DFT results

AlZn$_{2}$Pd$_{5}$ [I4/mmm] by r²SCAN -> mean Bader charge (Pd) -0.52 e, mean Bader charge (Zn) 0.48 e, mean Bader charge (Al) 1.66 e
AuBa$_{2}$At [R$\bar{3}$m] by r2SCAN+rVV10 -> mean Bader charge (Ba) 1.24 e, mean Bader charge (Au) -1.62 e, mean Bader charge (At) -0.85 e
In$_{3}$AsO$_{7}$ [C222$_{1}$] by r²SCAN -> mean Bader charge (In) 2.01 e, mean Bader charge (As) 2.92 e, mean Bader charge (O) -1.28 e
Ga$_{2}$MgBa [Pnma] by r²SCAN -> mean Bader charge (Ba) 1.20 e, mean Bader charge (Mg) 1.31 e, mean Bader charge (Ga) -1.26 e